First-principles data

According to HSE06 at r²SCAN's lattice, Au on Si's site next to interstitial Li in diamond cubic Si (Fd-3m) (charge -2, C3v symmetry, atom: the defect's Li, with 1 Au and 9 Si as neighbours) has a single-atom (Einstein) wavenumber (stiffest axis, with all other atoms held, 64-site cell, one k-point) of 478 cm-1.

According to LDA on r²SCAN+rVV10 geometries, a freestanding (011)-oriented nonpolar Pbcn HfO2 thin film with a thickness of 8 cation layers (indexed on a 4.9 × 5.7 × 5.2 Å cell, with 2 H2O taken up on each face per 38 Å² cell) (remark: not checked against measurements; sensitive to the arrangement of H) has a magnitude of the difference between its faces' vacuum levels of 0.04 eV.